Relaxed structures from a DFT study of N on O's site next to Sc on Hf's site in HfO2 (Pca21)

They can include metastable forms and reference structures, such as a clean host or a free molecule. Learned potentials proposed many of the starting structures, and made any amorphous part.

A periodic cell (Hf47NO95Sc, charge +1, net moment 1 μB), relaxed in DD-r2SCAN (21.2% exact exchange):
144
Lattice="-5.2256 -10.0338 5.043 -5.2256 5.0169 -10.086 5.2256 -5.0169 -10.086" pbc="T T T"
Hf -0.174 -1.178 -17.65
O -1.412 -4.779 -16.393
O -1.359 0.231 -16.387
O -0.821 -2.192 -15.852
Hf -2.444 -6.182 -15.13
Hf 0.156 -3.853 -15.126
Hf -2.392 -1.051 -15.1
O -1.228 -4.824 -13.872
O -3.843 -0.201 -13.87
O -1.22 0.214 -13.872
O -3.809 -5.29 -13.805
O -4.538 -7.914 -13.274
O -1.897 -7.203 -13.325
O 0.692 -2.852 -13.321
O -1.919 -2.15 -13.345
O -4.522 -2.909 -13.224
Hf -2.779 -8.875 -12.604
Hf -0.176 -6.181 -12.606
Hf 2.446 -3.852 -12.616
Hf -2.791 -3.838 -12.583
Hf -0.161 -1.162 -12.597
Hf -2.791 1.182 -12.583
Hf -5.389 -6.225 -12.543
O 1.226 -5.209 -11.363
O 3.838 -4.819 -11.35
O -1.393 0.201 -11.352
O -4.011 -10.246 -11.333
O -1.403 -9.851 -11.338
O -3.999 -5.217 -11.302
O -1.388 -4.826 -11.345
O -4.005 -0.197 -11.348
O -3.292 -7.875 -10.782
O -0.69 -7.162 -10.785
O -3.293 -2.864 -10.756
O 1.917 -2.851 -10.815
O -5.922 -2.164 -10.784
O -0.698 -2.143 -10.807
O -3.309 2.154 -10.785
O -5.914 -7.168 -10.74
Hf -2.445 -11.211 -10.069
Hf -5.014 -8.852 -10.073
Hf 0.164 -8.872 -10.108
Hf -2.435 -6.176 -10.066
Hf 2.797 -6.195 -10.099
Hf -5.048 -3.851 -10.062
Hf 0.175 -3.824 -10.118
Hf -2.444 -1.163 -10.077
Hf -5.057 1.164 -10.089
O 1.413 -5.182 -8.868
O -3.826 -10.227 -8.816
O -1.202 -9.842 -8.818
O -3.813 -5.215 -8.787
O -6.434 -4.818 -8.8
O -1.225 -4.763 -8.84
O 4.012 -4.847 -8.826
O -3.84 -0.194 -8.828
O -6.463 0.197 -8.836
O -1.209 0.202 -8.832
O 0.758 -7.861 -8.371
O -1.905 -12.196 -8.268
O -4.497 -7.869 -8.253
O 3.304 -7.185 -8.274
O 0.708 -2.849 -8.294
O -7.138 -2.153 -8.27
O -1.924 -2.147 -8.259
O -4.538 2.148 -8.27
O -7.141 -7.165 -8.234
O -1.838 -7.176 -8.245
O -4.512 -2.866 -8.239
Hf -0.072 -6.129 -7.705
Hf -2.743 -8.867 -7.558
Hf 2.44 -8.922 -7.641
Hf -5.389 -6.183 -7.55
Hf 2.456 -3.83 -7.564
Hf -5.393 -1.17 -7.57
Hf -0.173 -1.173 -7.567
Hf -2.79 1.164 -7.556
Hf -0.162 -11.194 -7.532
Hf -2.766 -3.856 -7.535
Hf -8.008 -3.842 -7.548
O -4.009 -10.202 -6.3
O 1.28 -10.226 -6.312
O -1.406 -9.869 -6.286
O -9.232 -5.214 -6.297
O -4.037 -5.19 -6.274
O 1.249 -5.139 -6.34
O -1.374 -5.045 -6.294
O -6.627 -4.818 -6.287
O -4.016 -0.202 -6.305
O -1.402 0.179 -6.302
N 0.21 -7.359 -5.918
O 1.557 -7.667 -5.8
O -0.723 -2.214 -5.787
O -5.917 -2.131 -5.757
O -3.347 2.167 -5.755
O -0.677 -12.183 -5.719
O -3.188 -7.856 -5.746
O -5.891 -7.17 -5.733
O -8.529 -2.871 -5.728
O -3.289 -2.894 -5.717
O 1.923 -2.845 -5.733
Hf 0.173 -13.888 -5.026
Hf -2.448 -11.21 -5.029
Hf -5.043 -8.865 -5.036
Hf -7.665 -6.185 -5.035
Hf -2.565 -6.123 -4.957
Hf 0.174 -3.852 -5.037
Hf -5.09 -3.818 -5.027
Hf -2.45 -1.172 -5.04
Sc 0.141 -9.139 -4.856
O -3.839 -10.226 -3.779
O -9.052 -5.227 -3.777
O -3.858 -5.186 -3.761
O -6.444 -4.837 -3.771
O -1.232 -4.831 -3.79
O -3.837 -0.188 -3.796
O -1.216 0.186 -3.789
O -1.266 -9.922 -3.701
O -4.488 -7.848 -3.256
O -1.868 -7.214 -3.305
O -1.901 -12.216 -3.217
O -7.141 -7.189 -3.225
O -4.524 -2.851 -3.222
O 0.695 -2.86 -3.235
O -1.908 -2.148 -3.229
Hf -2.773 -8.889 -2.514
Hf -5.414 -6.202 -2.503
Hf -0.156 -6.22 -2.516
Hf -2.771 -3.823 -2.505
Hf -0.161 -1.16 -2.517
O -4.016 -10.23 -1.256
O -4.009 -5.219 -1.27
O -1.393 -4.84 -1.269
O -1.396 -9.842 -1.222
O -3.315 -7.878 -0.723
O -5.938 -7.193 -0.713
O -3.298 -2.866 -0.726
O -0.694 -2.165 -0.717
Hf -2.444 -11.196 0.03
Hf -5.056 -8.866 0.012
Hf -2.445 -6.203 -0.015
O -3.834 -5.225 1.238
O -3.83 -10.221 1.27
O -4.526 -7.872 1.822

A periodic cell (Hf47NO95Sc, charge +3, net moment 1 μB), relaxed in r2SCAN:
144
Lattice="-5.2462 -10.0603 5.0588 -5.2462 5.0301 -10.1176 5.2462 -5.0301 -10.1176" pbc="T T T"
Hf -0.105 -1.041 -17.882
O -1.31 0.123 -16.507
O -1.33 -4.806 -16.445
O -2.75 -2.752 -15.721
Hf -2.422 -6.203 -15.171
Sc -2.607 -0.681 -15.175
Hf 0.266 -4.054 -15.109
N -1.602 -2.7 -15.007
O -3.866 -5.271 -13.896
O -1.224 0.209 -13.897
O -1.225 -4.896 -13.846
O -3.907 -0.111 -13.832
O -1.904 -2.285 -13.743
O -1.933 -7.219 -13.355
O -4.491 -2.869 -13.36
O 0.675 -2.846 -13.397
O -4.558 -7.934 -13.344
Hf -2.773 -8.896 -12.64
Hf -5.44 -6.262 -12.624
Hf -0.176 -6.266 -12.587
Hf -2.856 -3.997 -12.568
Hf 2.452 -3.835 -12.638
Hf -0.1 -1.113 -12.63
Hf -2.81 1.235 -12.59
O -4.037 -10.312 -11.394
O -1.405 -9.87 -11.363
O -4.036 -5.252 -11.373
O 1.204 -5.212 -11.378
O 3.83 -4.805 -11.397
O -1.408 0.174 -11.393
O -1.432 -4.89 -11.338
O -4.034 -0.191 -11.349
O -0.77 -2.222 -10.978
O -3.342 -2.86 -10.879
O -3.315 -7.922 -10.825
O -5.949 -7.216 -10.817
O -0.693 -7.22 -10.785
O 1.899 -2.844 -10.848
O -5.955 -2.174 -10.826
O -3.328 2.179 -10.797
Hf -2.447 -11.246 -10.112
Hf -5.053 -8.895 -10.122
Hf 0.188 -8.908 -10.092
Hf -2.454 -6.24 -10.066
Hf 2.782 -6.19 -10.126
Hf -5.095 -3.862 -10.108
Hf 0.144 -3.855 -10.123
Hf -2.471 -1.168 -10.118
Hf -5.083 1.191 -10.113
O -3.831 -10.248 -8.854
O -3.837 -5.223 -8.853
O 1.406 -5.221 -8.855
O -6.468 -4.832 -8.854
O 4.013 -4.781 -8.919
O -6.469 0.199 -8.862
O -1.23 0.2 -8.872
O -1.203 -9.864 -8.832
O -1.213 -4.837 -8.838
O -3.849 -0.172 -8.841
O -1.918 -12.207 -8.279
O -4.529 -7.889 -8.305
O -7.173 -7.169 -8.271
O -1.895 -7.201 -8.267
O -4.529 -2.868 -8.309
O 0.713 -2.839 -8.334
O -7.154 -2.153 -8.299
O -1.907 -2.179 -8.338
O -4.574 2.182 -8.264
O 0.78 -7.889 -8.242
O 3.377 -7.158 -8.245
Hf 2.54 -8.92 -7.677
Hf -0.15 -11.205 -7.564
Hf -2.781 -8.879 -7.58
Hf -5.404 -6.192 -7.595
Hf -0.155 -6.199 -7.591
Hf -2.78 -3.869 -7.583
Hf -8.038 -3.849 -7.606
Hf 2.435 -3.843 -7.611
Hf -5.395 -1.193 -7.6
Hf -0.176 -1.146 -7.612
Hf -2.805 1.187 -7.592
O -4.035 -10.246 -6.322
O 1.263 -10.052 -6.295
O -1.421 -9.861 -6.297
O -9.261 -5.192 -6.334
O -4.024 -5.236 -6.322
O 1.16 -5.147 -6.347
O -1.415 -4.86 -6.308
O -6.638 -4.804 -6.325
O -3.963 -0.267 -6.322
O -1.405 0.214 -6.332
O -3.292 -7.903 -5.758
O -5.943 -7.19 -5.778
O -3.303 -2.891 -5.756
O -8.582 -2.798 -5.804
O -0.691 -2.153 -5.799
O -5.926 -2.144 -5.752
O -3.489 2.195 -5.771
O -0.685 -12.17 -5.749
O -0.562 -7.2 -5.742
O 1.971 -2.938 -5.715
Hf 0.179 -13.87 -5.105
Hf -2.476 -11.236 -5.052
Hf -7.667 -6.182 -5.08
Hf -5.061 -3.866 -5.06
Hf -2.418 -1.2 -5.068
Hf -5.077 -8.861 -5.043
Hf 0.077 -8.931 -4.958
Hf -2.445 -6.204 -5.045
Hf 0.11 -3.82 -5.025
O -3.849 -10.244 -3.799
O -1.237 -9.887 -3.769
O -9.084 -5.202 -3.839
O -3.836 -5.244 -3.793
O -6.463 -4.839 -3.791
O -1.236 -4.843 -3.777
O -3.844 -0.228 -3.779
O -1.237 0.202 -3.801
O -1.889 -7.231 -3.251
O -1.939 -12.219 -3.234
O -4.552 -7.895 -3.233
O -7.184 -7.185 -3.246
O -4.55 -2.89 -3.219
O 0.691 -2.811 -3.226
O -1.916 -2.173 -3.24
Hf -2.808 -8.893 -2.509
Hf -5.424 -6.202 -2.523
Hf -0.171 -6.204 -2.512
Hf -2.792 -3.866 -2.525
Hf -0.177 -1.137 -2.52
O -4.029 -10.281 -1.263
O -1.41 -9.881 -1.256
O -4.033 -5.233 -1.253
O -1.402 -4.836 -1.259
O -3.342 -7.9 -0.713
O -6 -7.222 -0.719
O -3.31 -2.872 -0.685
O -0.69 -2.122 -0.676
Hf -2.465 -11.238 0.014
Hf -5.085 -8.897 0.001
Hf -2.454 -6.221 -0.015
O -3.848 -10.235 1.258
O -3.825 -5.242 1.274
O -4.557 -7.877 1.824

A periodic cell (Hf47NO95Sc, charge +2), relaxed in r2SCAN:
144
Lattice="-5.2462 -10.0603 5.0588 -5.2462 5.0301 -10.1176 5.2462 -5.0301 -10.1176" pbc="T T T"
Hf -0.121 -1.038 -17.864
O -1.322 0.16 -16.514
O -1.337 -4.833 -16.445
O -2.811 -2.835 -15.702
Hf -2.423 -6.206 -15.171
Sc -2.575 -0.798 -15.19
Hf 0.22 -4.02 -15.101
N -1.521 -2.581 -15.052
O -3.85 -5.27 -13.893
O -1.226 0.218 -13.9
O -1.218 -4.924 -13.849
O -3.907 -0.129 -13.848
O -1.876 -2.315 -13.658
O -1.929 -7.234 -13.353
O 0.688 -2.85 -13.381
O -4.559 -7.929 -13.347
O -4.511 -2.878 -13.338
Hf -0.132 -1.126 -12.651
Hf -2.78 -8.898 -12.637
Hf -0.172 -6.265 -12.591
Hf -5.431 -6.247 -12.625
Hf -2.825 -3.967 -12.603
Hf 2.45 -3.838 -12.641
Hf -2.811 1.212 -12.616
O -4.045 -10.309 -11.389
O -1.408 -9.872 -11.365
O -4.034 -5.25 -11.37
O 1.208 -5.216 -11.376
O 3.832 -4.811 -11.398
O -4.034 -0.191 -11.352
O -1.415 0.175 -11.393
O -1.426 -4.882 -11.345
O -3.329 -2.86 -10.877
O -0.757 -2.207 -10.95
O -3.319 -7.922 -10.823
O -5.948 -7.205 -10.814
O -0.694 -7.218 -10.782
O 1.909 -2.85 -10.84
O -5.95 -2.167 -10.82
O -3.329 2.174 -10.805
Hf -2.455 -11.246 -10.112
Hf -5.071 -8.897 -10.122
Hf 0.189 -8.906 -10.087
Hf -2.459 -6.232 -10.075
Hf 2.782 -6.187 -10.126
Hf -5.083 -3.859 -10.118
Hf 0.149 -3.852 -10.124
Hf -2.469 -1.168 -10.115
Hf -5.082 1.19 -10.11
O -3.84 -10.252 -8.856
O 1.407 -5.219 -8.856
O -6.464 -4.827 -8.857
O 4.014 -4.784 -8.921
O -6.47 0.208 -8.851
O -1.225 0.197 -8.867
O -1.209 -9.864 -8.837
O -3.837 -5.223 -8.849
O -1.214 -4.833 -8.84
O -3.848 -0.169 -8.84
O -1.919 -12.211 -8.287
O -4.533 -7.889 -8.301
O -7.177 -7.171 -8.277
O -1.902 -7.199 -8.265
O -4.528 -2.866 -8.312
O 0.706 -2.837 -8.334
O -7.157 -2.153 -8.298
O -1.914 -2.174 -8.326
O -4.579 2.186 -8.262
O 0.769 -7.892 -8.231
O 3.37 -7.153 -8.235
Hf -0.152 -11.203 -7.569
Hf -2.786 -8.883 -7.581
Hf 2.535 -8.904 -7.633
Hf -5.409 -6.195 -7.597
Hf -0.154 -6.194 -7.588
Hf -8.035 -3.85 -7.604
Hf -2.783 -3.867 -7.582
Hf 2.436 -3.841 -7.601
Hf -5.397 -1.189 -7.596
Hf -0.177 -1.151 -7.603
Hf -2.815 1.188 -7.581
O 1.164 -5.143 -6.353
O -4.041 -10.251 -6.328
O 1.249 -10.111 -6.302
O -1.415 -9.858 -6.303
O -9.265 -5.2 -6.335
O -4.028 -5.237 -6.322
O -1.417 -4.861 -6.31
O -6.644 -4.817 -6.326
O -3.981 -0.257 -6.318
O -1.413 0.214 -6.328
O -0.688 -12.18 -5.758
O -3.294 -7.905 -5.756
O -5.943 -7.194 -5.775
O -3.309 -2.89 -5.755
O -8.576 -2.817 -5.796
O -5.93 -2.162 -5.76
O -0.7 -2.155 -5.791
O -3.485 2.198 -5.77
O -0.566 -7.197 -5.734
O 1.951 -2.899 -5.738
Hf 0.178 -13.875 -5.105
Hf -2.47 -11.231 -5.056
Hf -7.674 -6.194 -5.079
Hf -5.066 -3.872 -5.059
Hf -2.432 -1.193 -5.065
Hf -5.078 -8.873 -5.049
Hf 0.123 -8.921 -4.968
Hf -2.444 -6.207 -5.046
Hf 0.128 -3.833 -5.033
O -3.841 -10.241 -3.799
O -1.217 -9.876 -3.782
O -9.09 -5.209 -3.833
O -3.837 -5.246 -3.792
O -6.465 -4.847 -3.792
O -1.239 -4.834 -3.78
O -3.85 -0.221 -3.777
O -1.234 0.2 -3.802
O -1.935 -12.212 -3.234
O -4.554 -7.895 -3.235
O -7.187 -7.189 -3.242
O -1.898 -7.217 -3.244
O -4.55 -2.893 -3.222
O 0.691 -2.818 -3.231
O -1.925 -2.167 -3.231
Hf -2.804 -8.886 -2.514
Hf -5.425 -6.204 -2.523
Hf -0.165 -6.199 -2.519
Hf -2.792 -3.867 -2.526
Hf -0.177 -1.144 -2.523
O -4.034 -10.265 -1.264
O -1.411 -9.873 -1.262
O -4.035 -5.23 -1.252
O -1.402 -4.832 -1.256
O -3.34 -7.892 -0.713
O -5.998 -7.22 -0.719
O -3.313 -2.868 -0.685
O -0.693 -2.127 -0.677
Hf -2.463 -11.231 0.01
Hf -5.085 -8.893 0.002
Hf -2.452 -6.213 -0.007
O -3.847 -10.235 1.258
O -3.825 -5.233 1.278
O -4.554 -7.878 1.824

A periodic cell (Hf47NO95Sc, charge +1, net moment 1 μB), relaxed in r2SCAN:
144
Lattice="-5.2462 -10.0603 5.0588 -5.2462 5.0301 -10.1176 5.2462 -5.0301 -10.1176" pbc="T T T"
Hf -0.176 -1.181 -17.708
O -1.422 -4.787 -16.442
O -1.367 0.237 -16.437
O -0.822 -2.196 -15.899
Hf -2.454 -6.197 -15.181
Hf 0.157 -3.863 -15.176
Hf -2.398 -1.051 -15.149
O -1.228 -4.835 -13.914
O -3.854 -0.203 -13.911
O -1.221 0.216 -13.914
O -3.819 -5.304 -13.848
O -1.907 -7.223 -13.366
O 0.693 -2.859 -13.362
O -1.928 -2.156 -13.386
O -4.557 -7.934 -13.315
O -4.543 -2.915 -13.261
Hf 2.455 -3.862 -12.657
Hf -2.791 -8.898 -12.646
Hf -5.411 -6.241 -12.584
Hf -0.178 -6.197 -12.648
Hf -2.803 -3.847 -12.625
Hf -0.162 -1.165 -12.638
Hf -2.803 1.186 -12.625
O -4.031 -10.276 -11.367
O -1.413 -9.875 -11.372
O 1.226 -5.225 -11.397
O -1.398 -4.838 -11.379
O 3.849 -4.829 -11.384
O -4.026 -0.2 -11.381
O -1.403 0.203 -11.385
O -4.019 -5.232 -11.336
O -3.303 -7.895 -10.815
O -5.935 -7.186 -10.773
O -0.692 -7.183 -10.82
O -3.304 -2.871 -10.788
O 1.927 -2.858 -10.848
O -5.942 -2.169 -10.816
O -0.698 -2.149 -10.84
O -3.32 2.16 -10.818
Hf 0.175 -3.835 -10.152
Hf -2.455 -11.241 -10.102
Hf -5.031 -8.875 -10.107
Hf 0.164 -8.896 -10.144
Hf -2.442 -6.191 -10.099
Hf 2.809 -6.212 -10.134
Hf -5.067 -3.861 -10.096
Hf -2.453 -1.166 -10.111
Hf -5.076 1.167 -10.123
O 1.423 -5.198 -8.894
O 4.032 -4.859 -8.852
O -1.227 -4.773 -8.866
O -3.85 -0.196 -8.853
O -6.483 0.199 -8.862
O -1.209 0.204 -8.859
O -3.836 -10.255 -8.841
O -1.202 -9.866 -8.844
O -3.823 -5.23 -8.813
O -6.455 -4.829 -8.825
O 0.759 -7.884 -8.397
O -1.914 -12.229 -8.293
O -4.516 -7.889 -8.278
O -7.171 -7.185 -8.26
O -1.846 -7.196 -8.272
O 3.315 -7.205 -8.299
O -4.53 -2.873 -8.265
O 0.709 -2.857 -8.319
O -7.168 -2.16 -8.295
O -1.933 -2.153 -8.283
O -4.558 2.154 -8.295
Hf 2.451 -8.948 -7.669
Hf -0.07 -6.148 -7.729
Hf -0.163 -11.223 -7.558
Hf -2.754 -8.888 -7.584
Hf -5.411 -6.2 -7.576
Hf -8.04 -3.852 -7.574
Hf -2.776 -3.867 -7.56
Hf 2.465 -3.84 -7.591
Hf -5.415 -1.175 -7.597
Hf -0.174 -1.177 -7.593
Hf -2.802 1.166 -7.582
O 1.251 -5.152 -6.358
O 1.283 -10.256 -6.333
O -4.029 -10.23 -6.317
O -1.416 -9.895 -6.305
O -9.273 -5.23 -6.314
O -4.057 -5.205 -6.292
O -1.383 -5.058 -6.312
O -6.657 -4.829 -6.304
O -4.037 -0.205 -6.322
O -1.412 0.182 -6.32
N 0.207 -7.379 -5.939
O -3.198 -7.876 -5.763
O 1.568 -7.688 -5.816
O -5.913 -7.189 -5.75
O 1.933 -2.851 -5.751
O -0.723 -2.22 -5.804
O -5.939 -2.137 -5.776
O -3.358 2.173 -5.772
O -0.678 -12.215 -5.736
O -8.561 -2.878 -5.745
O -3.3 -2.901 -5.735
Hf -5.063 -8.889 -5.054
Hf -7.695 -6.201 -5.053
Hf 0.175 -3.861 -5.055
Hf -2.459 -1.175 -5.058
Hf 0.174 -13.924 -5.045
Hf -2.458 -11.239 -5.047
Hf -2.573 -6.139 -4.974
Hf -5.11 -3.828 -5.046
Sc 0.14 -9.164 -4.875
O -3.85 -10.255 -3.789
O -9.083 -5.242 -3.787
O -3.87 -5.201 -3.771
O -6.465 -4.848 -3.781
O -1.232 -4.841 -3.8
O -3.848 -0.19 -3.807
O -1.217 0.188 -3.8
O -1.269 -9.946 -3.71
O -4.509 -7.869 -3.264
O -1.879 -7.232 -3.312
O -1.91 -12.249 -3.227
O -7.172 -7.209 -3.235
O -4.544 -2.858 -3.233
O 0.696 -2.866 -3.245
O -1.918 -2.154 -3.238
Hf -2.786 -8.914 -2.524
Hf -5.437 -6.219 -2.513
Hf -0.158 -6.235 -2.526
Hf -2.783 -3.833 -2.515
Hf -0.162 -1.162 -2.528
O -4.037 -10.259 -1.258
O -4.029 -5.235 -1.274
O -1.403 -4.851 -1.271
O -1.406 -9.864 -1.223
O -3.326 -7.899 -0.724
O -5.96 -7.212 -0.714
O -3.31 -2.874 -0.727
O -0.695 -2.171 -0.719
Hf -2.453 -11.225 0.028
Hf -5.076 -8.89 0.009
Hf -2.454 -6.22 -0.019
O -3.845 -5.242 1.241
O -3.84 -10.249 1.276
O -4.546 -7.893 1.829
